First-principles data

1. BaSn2Bi2Sb2 (R-3m): DFT-HSE06 computed band gap 0.00 eV